PBEsol on rescaled r2SCAN geometries (VASP) gives As_Si at the ISF on the (111) plane in cubic Si (space group Fd-3m) (charge +1, relative to its site in the bulk) (remark: not checked against measurements; may be wrong, to judge by measurements) a site energy ΔE in a hexagonal (ABA) stacking environment, 0.4 Å from the central plane of the planar defect of 0.002 eV and a site energy ΔE in a hexagonal (ABA) stacking environment, 2.8 Å from the central plane of the planar defect of -0.006 eV.
HSE06 on r2SCAN geometries (VASP) predicts that Ge_Si at a triple Shockley stacking fault (3SSF) of type (5,3) on (0001) in hexagonal SiC (space group P6_3mc) (4H polytype, Zhdanov numbers counted towards the Si face, charge 0, relative to its hexagonal site in the bulk) (remark: not checked against measurements) has an E_site (cubic stacking, 0.9 Å from the fault midplane toward the anion face) of 0.020 eV and a site energy ΔE in a hexagonal (h) stacking environment, 1.6 Å from the centre of the planar defect towards the cation-terminated face of 0.000 eV.
HSE06 on r2SCAN geometries (VASP) predicts that aluminum at a substitutional gallium site at the extrinsic stacking fault on the (111) plane in cubic gallium arsenide GaAs (space group F-43m) (charge 0, relative to its site in the bulk) (remark: not checked against measurements) has an E_site (cubic stacking, 1.2 Å from the fault midplane toward the anion face) of -0.011 eV and a site energy ΔE in a hexagonal (h) stacking environment, 2.0 Å from the centre of the planar defect towards the cation-terminated face of -0.001 eV.
r2SCAN (VASP) gives Ag interstitial at the (111) ISF in cubic Ge (space group Fd-3m) (charge +1, relative to its lowest site in the bulk) (remark: not checked against measurements) a site energy at 0.1 Å from the fault center with 6 Ge neighbors of 0.075 eV, a site energy at 1.6 Å from the fault center with 6 Ge neighbors of -0.260 eV, a site energy at 4.5 Å from the fault center with 4 Ge neighbors of -0.023 eV, a site energy at 5.3 Å from the fault center with 4 Ge neighbors of -0.014 eV and a site energy at 11.1 Å from the fault center with 4 Ge neighbors of 0.001 eV.